* PdSrTe (P-6m2): DFT-PBEsol N(E) within ~0.2 eV of E<sub>F</sub> 0.149 states/eV per atom, polycrystalline shear modulus in the Voigt-Reuss-Hill approximation 28.08 GPa, isotropic Young's modulus in the Voigt–Reuss–Hill (VRH) scheme 72.95 GPa, stiffness matrix element C11 130.2 GPa, stiffness matrix element C12 74.57 GPa, stiffness matrix element C13 29.33 GPa
* Cu3In (I4/mmm), (100) surface, 3.8 Å film: DFT-PBEsol N(E) within ~0.2 eV of E<sub>F</sub> 0.462 states/eV per atom
* BaAuGe, (11-20) film, about 9 Å thick (on the ordered crystal's own axes), with Sr for the outermost Ba: TM N(E) within ~0.2 eV of E<sub>F</sub> 0.917 states/eV per atom
* RhTa<sub>4</sub>(110) slab (I4/m), thickness t = 10.1 Å: r2SCAN+D3(BJ)-ATM N(E) within ~0.2 eV of E<sub>F</sub> 1.163 states/eV per atom